Calculated properties

Within r2SCAN+rVV10, a cubic La2O3 (110)/cubic CdS (110) stack is found to have a W_sep of 1.16 J m-2, a smallest cross-interface atomic separation of 2.17 Å and a dipole potential step across the interface of -2.46 eV. Within r2SCAN+rVV10, a RuO2 (110)/PtGeSe (010) stack (remark: this method failed a lab check: work of separation) is found to have a W_sep of 1.44 J m-2. Within r2SCAN+rVV10, a Rh (110)/Cs2PtC2 (10-10) stack (remark: this method failed a lab check: work of separation) is found to have a W_sep of 0.54 J m-2. the B-ended MgB2 (0001) (aluminium diboride structure)–Cu (111) interface was studied in r2SCAN+rVV10, where its W_sep equals 3.99 J m-2, its effective work of adhesion min(W_sep, 2γ_metal) equals 3.71 J m-2, its Young–Dupré contact angle equals 0 degrees and its interface distance d_int equals 1.80 Å. the MoSi2 (110) (molybdenum disilicide structure)–Al3Sc (111) interface was studied in r2SCAN+rVV10, where its W_sep equals 2.90 J m-2, its effective work of adhesion min(W_sep, 2γ_metal) equals 2.90 J m-2, its Young–Dupré contact angle equals 21 degrees and its interface distance d_int equals 2.18 Å. Within r2SCAN+rVV10, a Zr3GeO8 (001)/polar orthorhombic ZrO2 (100) stack is found to have a W_sep of 3.30 J m-2, a smallest cross-interface atomic separation of 2.12 Å and a dipole potential step across the interface of -0.21 eV. a Te (10-10)/AlF3 (11-20) stack was studied in r2SCAN+rVV10, where its W_sep equals 0.16 J m-2, its smallest cross-interface atomic separation equals 3.14 Å and its dipole potential step across the interface equals -0.29 eV. Within r2SCAN+rVV10, a LaBi (100)/KLaTe2 (10-14) stack (remark: this method failed a lab check: work of separation) is found to have a W_sep of 0.97 J m-2.